Computed values

## monoclinic HfO2 (P21/c), In(Hf) center, charge -1, atom: Hf with 7 O at 1.99 to 2.27 Å, 3.9 Å from the defect
DFT-r2SCAN results
QTAIM atomic charge of Hf in the ground state: 2.63 e
shift in the QTAIM atomic charge of Hf from its value in the defect-free crystal: -0.02 e

## amorphous SiO2 with 4.1 Si-CH3 groups/nm², Hf atom (bonded to 4 O, and to O of the surface) of intact adsorbed Hf(OMe)4, adsorbed at a surface density of 0.69 × 10¹⁴ per cm²
r²SCAN on r²SCAN+rVV10 geometries results
remark: one small patch, and a learned potential made the glass
Q_Bader of Hf (ground state): 2.57 e
QTAIM charge of Hf in the presence of the core hole, including the hole's charge: 2.71 e
ΔN_Bader of the adsorbate (core-hole state minus ground state, overestimates charge transfer): 0.17